DFT results

With HSE, we obtain for B_{C} (site 1 of 4) in Si₇C₄Ge₃ in P1, no. 1 (1 in 8) a substitution energy of -0.37 eV.

With HSE, we obtain for Ag₆RbCsTe₄ in C2/m, no. 12 a volume of 39.8 Å³ per atom.

With r²SCAN, we obtain for Zn_{Cu} (site 3 of 6) in Cu₂Ag in Cm, no. 8 (1 in 24) a substitution energy of -0.33 eV.

With r²SCAN, we obtain for the (112̄0) AgAu surface in P6̄m2, no. 187 (7.1 Å film) (remark: doubtful) a density of states within about 0.2 eV of the Fermi level of 0.349 states/eV per atom.

With HSE, we obtain for Co₂BaGe₂ in I4/mmm, no. 139 a calculated band gap of 0.00 eV.

With r²SCAN, we obtain for P substituting for S (site 2 of 4) in ZrSn3S6Te2 in Cm (1 in 12) a density of states within about 0.4 eV of the Fermi level of 0.170 states/eV per atom.

Calculations on Ba2NbIrO6 in Fm-3m with HSE yield a calculated widest gap near the Fermi level of 2.943 eV and a calculated gap between filled and empty levels of 2.943 eV.

With BLYP, we obtain for the (010) surface of MgZn6Ga2 in Immm (14.9 Å film) a density of states within about 0.2 eV of the Fermi level of 0.284 states/eV per atom.

With HSE, we obtain for a (112̄0) slab of AlAuTi (about 11 Å thick, with Ga for the outermost Al) (remark: doubtful) a work function of 4.50 eV.

Calculations on the (100) surface of NaCd2InS4 in I-42m (12.1 Å film) with HISS (remark: doubtful: it includes the strain energy of another functional's geometry) yield a surface energy of 0.61 J/m².

With r²SCAN, we obtain for C substituting for N (site 4 of 4) in YSc4GaN6 in P2/m (1 in 12) a calculated widest gap near the Fermi level of 0.310 eV and a calculated gap between filled and empty levels of 0.000 eV.

Calculations on Al₂La₈Sb₂Se₃S in C2/m, no. 12 with HSE12s yield a calculated band gap of 0.00 eV.